AgMg2GaS4 (I-42m), (102) surface
functional: r²SCAN
surface energy σ: 0.61 J/m^2